Calculated properties

Calculations on Ir4GaSn2Pb in P-6m2 (2 + 2 superlattice) with vdW-DF-cx (remark: doubtful: it includes the strain energy of another functional's geometry) yield an E_form of 0.1 eV atom⁻¹.

Calculations on MoWPt2Pd2 in Pmm2, no. 25 (2 + 2 superlattice) with DFT-r2SCAN yield an E_form of -0.2 eV atom⁻¹.

Calculations on IrFe2Co2Ni in P2_1, no. 4 (2 + 2 superlattice) with DFT-PBEsol yield an E_form of 0.0 eV atom⁻¹.

Calculations on Mo2AlN in P-6m2 with DFT-PBEsol yield an E_form of -0.4 eV atom⁻¹.

With TM, we obtain for ReMoB2 in P2/c, no. 13 (2 + 2 superlattice) (remark: doubtful: it includes the strain energy of another functional's geometry) an E_form of -0.4 eV atom⁻¹.

Calculations on VTe2 in P-3m1, no. 164 with r²SCAN+D3(BJ) yield an E_form of -0.4 eV atom⁻¹.

With DFT (LDA), we obtain for Zr4CoRh in P4/mmm, no. 123 (1 + 1 superlattice) (remark: doubtful: it includes the strain energy of another functional's geometry) an E_form of -0.4 eV atom⁻¹.

Calculations on MnVFeSi in F-43m, no. 216 (1 + 1 superlattice) with SevenNet-0 (machine-learned potential) (remark: not the ground state) yield an E_form of -0.3 eV atom⁻¹.

Calculations on ZnCoPd6 in P-3m1, no. 164 (2 + 2 superlattice) with SevenNet-l3i5 (machine-learned potential) yield an E_form of -0.1 eV atom⁻¹.

Calculations on MgZnC3 in P2/c (2 + 2 superlattice) with DFT-r2SCAN yield an E_form of 0.3 eV atom⁻¹.

Calculations on Pd6SnPb in R-3m, no. 166 (2 + 2 superlattice) with DFT-r2SCAN yield an E_form of -0.4 eV atom⁻¹.

Calculations on TiNbCu4Al2 in P4/mmm, no. 123 (2 + 2 superlattice) with DFT-r2SCAN yield an E_form of -0.2 eV atom⁻¹.

With DFT-PBEsol, we obtain for CrMoP2 in P-3m1 (1 + 1 superlattice) an E_form of -0.6 eV atom⁻¹.

Calculations on Ru3AsP in P3m1, no. 156 (1 + 1 superlattice) with DFT-PBEsol yield an E_form of -0.3 eV atom⁻¹.

Calculations on PdAu2Se in Cmcm with SCAN+rVV10 (remark: doubtful: it includes the strain energy of another functional's geometry) yield an E_form of 0.0 eV atom⁻¹.

With r²SCAN+rVV10, we obtain for L12 TiRh3 (remark: doubtful: it includes the strain energy of another functional's geometry) an E_form of -0.7 eV atom⁻¹.